DFT results

Within HSE06, a complex of a S-for-P substitution and a vacant Ga site in GaP (gallium phosphide) (charge 0, spin 1, about C3v symmetry, nucleus: Ga with 4 P at 2.36 to 2.37 Å, 4.63 Å from the atom with the most spin, mean of 3 alike) is found to have a net spin on the atom (in its Voronoi cell) of -0.001 electrons, a net s spin on the atom (in its PAW sphere) of -0.001 electrons, a net p spin on the atom (in its PAW sphere) of -0.002 electrons and a net d spin on the atom (in its PAW sphere) of 0.001 electrons.
La on Hf's site in HfO2 in Pca21 (charge +2, spin 3/2, about C1 symmetry, nucleus: Hf with 7 O at 2.01 to 2.21 Å, 2.19 Å from the atom with the most spin) was studied in HSE06 (remark: a lower, rearranged state exists; the ground state is unsure; the defect's images may have set the spin's place; the electron may be partly the host's own), where its net spin on the atom (in its Voronoi cell) equals -0.024 electrons, its net s spin on the atom (in its PAW sphere) equals -0.001 electrons, its net p spin on the atom (in its PAW sphere) equals -0.001 electrons and its net d spin on the atom (in its PAW sphere) equals -0.023 electrons.
Within r2SCAN on HSE06 geometries, Au on Si's site next to interstitial Na in diamond cubic Si in Fd-3m (charge +1, spin 1/2, about Cs symmetry, nucleus: Si with 4 Si at 2.35 to 2.36 Å, 3.77 Å from the atom with the most spin, mean of 2 alike) (remark: the ground state is unsure) is found to have a net spin on the atom (in its Voronoi cell) of 0.032 electrons.
Within HSE06, Ni on Sn's site in rutile SnO2 in P42/mnm (charge +1, spin 1/2, about C2v symmetry, nucleus: Ni with 6 O at 1.85 to 1.93 Å, part of the defect, 1.93 Å from the atom with the most spin) is found to have a net spin on the atom (in its Voronoi cell) of -0.024 electrons, a net s spin on the atom (in its PAW sphere) of -0.002 electrons, a net p spin on the atom (in its PAW sphere) of -0.005 electrons and a net d spin on the atom (in its PAW sphere) of -0.018 electrons.
Within DD-PBE0 on HSE06 geometries, a complex of a Cl-for-C substitution and a vanadium-for-Si substitution in 4H-silicon carbide in #186 (4H polytype, charge +1, spin 3/2, on the quasi-cubic site of C and the quasi-cubic site of Si, about Cs symmetry, nucleus: V with 4 C at 1.98 to 2.43 Å and 1 Cl at 2.35 Å, part of the defect and with the most spin) is found to have a net spin on the atom (in its Voronoi cell) of 1.754 electrons.
Within HSE06, a complex of a F-for-O substitution and a P-for-Si substitution in zircon-type ZrSiO₄ (charge -1, spin 1/2, about C1 symmetry, nucleus: P with 3 O at 1.62 to 1.65 Å, part of the defect, 3.06 Å from the atom with the most spin) (remark: this charge is never the stable one) is found to have a net spin on the atom (in its Voronoi cell) of 0.041 electrons, a net s spin on the atom (in its PAW sphere) of 0.011 electrons, a net p spin on the atom (in its PAW sphere) of 0.005 electrons and a net d spin on the atom (in its PAW sphere) of 0.005 electrons.
Si on Hf's site next to Si on Hf's site in HfSiO4 in I41/amd (charge +3, spin 3/2, about C1 symmetry, nucleus: Si with 4 O at 1.60 to 1.70 Å, 1.7 Å from the atom with the most spin) was studied in PBEsol on HSE06 geometries, where its net spin on the atom (in its Voronoi cell) equals -0.008 electrons.
A Rh-for-Si substitution in β-silicon nitride (charge -1, spin 1, about C1 symmetry, nucleus: Rh with 4 N at 1.91 to 2.05 Å, part of the defect and with the most spin) was studied in PBEsol on HSE06 geometries, where its net spin on the atom (in its Voronoi cell) equals 1.117 electrons.
Within r2SCAN on HSE06 geometries, a Mo substitutional in C (carbon) in #227 (charge -1, spin 1/2, about D2d symmetry, nucleus: C with 4 C at 1.50 to 1.56 Å, 2.57 Å from the atom with the most spin, mean of 4 alike) is found to have a net spin on the atom (in its Voronoi cell) of 0.023 electrons.
A complex of a Ta-for-Hf substitution and an Y-for-Zr substitution in HfZrO₄ (HZO) in #7 (polar orthorhombic phase, Hf and Zr in alternate (001) planes, charge -1, spin 1/2, about C1 symmetry, nucleus: Hf with 7 O at 2.05 to 2.28 Å, 3.79 Å from the atom with the most spin) was studied in PBEsol on HSE06 geometries, where its net spin on the atom (in its Voronoi cell) equals 0.005 electrons.
A Tc-for-Ga substitution in monoclinic gallium oxide (charge +2, spin 1, on the Ga site with 6 O at a mean 2.00 Å, about C1 symmetry, nucleus: Tc with 6 O at 1.84 to 2.05 Å, part of the defect and with the most spin) was studied in r2SCAN on HSE06 geometries, where its net spin on the atom (in its Voronoi cell) equals 1.561 electrons.
A Re-for-Si substitution in α-quartz silica in #154 (charge +2, spin 1/2, about C2 symmetry, nucleus: Si with 4 O at 1.58 to 1.72 Å, 3.27 Å from the atom with the most spin, mean of 2 alike) was studied in PBEsol on HSE06 geometries, where its net spin on the atom (in its Voronoi cell) equals 0.005 electrons.
Within HSE06, interstitial Au in wurtzite GaN in P63mc (charge 0, spin 1/2, about C1 symmetry, nucleus: Au with 2 N at 1.99 to 2.04 Å and 5 Ga at 2.29 to 2.69 Å, part of the defect, 2.29 Å from the atom with the most spin) is found to have a net spin on the atom (in its Voronoi cell) of 0.011 electrons, a net s spin on the atom (in its PAW sphere) of 0.001 electrons, a net p spin on the atom (in its PAW sphere) of -0.002 electrons and a net d spin on the atom (in its PAW sphere) of 0.007 electrons.
Within HSE06, a complex of a Cl-for-O substitution and a H interstitial defect in m-zirconia (charge -1, spin 1/2, on the O site with 3 Zr at a mean 2.09 Å, about C1 symmetry, nucleus: Zr with 7 O at 2.05 to 2.28 Å, 3.17 Å from the atom with the most spin) is found to have a net spin on the atom (in its Voronoi cell) of 0.118 electrons, a net s spin on the atom (in its PAW sphere) of 0.007 electrons, a net d spin on the atom (in its PAW sphere) of 0.083 electrons and a net f spin on the atom (in its PAW sphere) of 0.001 electrons.
Within DD-PBE0 on HSE06 geometries, a Fe-for-Y substitution in bixbyite yttrium oxide (charge +1, spin 2, on the Y site with 6 O at a mean 2.28 Å, about Ci symmetry, nucleus: Y with 6 O at 2.22 to 2.39 Å, 3.43 Å from the atom with the most spin, mean of 2 alike) is found to have a net spin on the atom (in its Voronoi cell) of 0.004 electrons.
Within PBEsol on HSE06 geometries, a Re-for-Ga substitution in InGaZnO₄ (IGZO) in #10 (Ga and Zn ordered in rows, charge +2, spin 1, about Cs symmetry, nucleus: In with 6 O at 2.13 to 2.25 Å, 3.69 Å from the atom with the most spin, mean of 2 alike) is found to have a net spin on the atom (in its Voronoi cell) of 0.008 electrons.